First-principles data

BSE on r2SCAN gives LuAM (Lu4Al2O9) (element: O, site: O4) a depth of the O K edge's first peak under the conduction band by the Bethe-Salpeter equation of -0.2 eV and a linear dichroism of the O K edge of 2.47 Mb. BSE on r2SCAN gives Ba2ZnO3 in C2/c, #15 (element: O, site: O4) a depth of the O K edge's first peak under the conduction band by the Bethe-Salpeter equation of 0.3 eV and a linear dichroism of the O K edge of 1.22 Mb.